{"compound": "SrAl2O4", "space_group": "Pnma", "lab value": "SrAl2O4 (α, P21): formation enthalpy -2338.9 kJ/mol (298 K)", "method": "r2SCAN+D3(BJ)-ATM", "energy of formation [eV per atom]": -3.21}
{"compound": "Cd2ZnS3", "space_group": "P63mc", "method": "PET-OMat-S (machine-learned potential)", "energy of formation [eV per atom]": -0.68}